| Formula | Case | Theory | Remark | Result |
|---|---|---|---|---|
| amorphous InGaZnO_x (In/Ga/Zn molar ratio 1/3/2) | Ga atom (bonded to 4 O; 3.49 Å from the defect) at an O vacancy (charge 0; the missing O was bonded to 1 In, 1 Ga and 2 Zn; nearest metals Ga at 1.4 Å, Zn at 1.4 Å, In at 2.5 Å, Zn at 2.7 Å and Zn at 3.4 Å) | HSE06 on r2SCAN geometries | such values missed their lab check; a learned potential made the glass | quadrupole coupling C_Q of ⁷¹Ga -13.0 MHz |
| gaseous Ni(dmap)2 | name: bis(1-dimethylamino-2-propoxo)nickel | B2GP-PLYP-D3(BJ)//ωB97X-D3(BJ) | not checked against measurements | adiabatic ionization energy 6.24 eV; adiabatic electron affinity 0.52 eV; anion vertical detachment energy 1.03 eV |
| reaction Ru(acac)2(CO)2* → Ru(CH3C(O)CHC(CH2)O)(acac)(CO)2* + H* on Ru(0001) precovered with 1.9 acac per nm² | 1.59 nm² cell, acac: acetylacetonate | r2SCAN+rVV10//rev-vdW-DF2 | the same calculation in rev-vdW-DF2 missed its lab check on clean surfaces' barriers; any barrier to entering the layer is left out | energy of the transition state relative to the gas-phase reactant -3.03 eV |
| gas-phase ion-pair formation e⁻ + GaMe(OMe) → GaMe⁺ + OCH3⁻ + e⁻ | - | ωB97M-V//ωB97X-D3(BJ) | not checked against measurements | thermochemical threshold energy at 0 K 8.55 eV |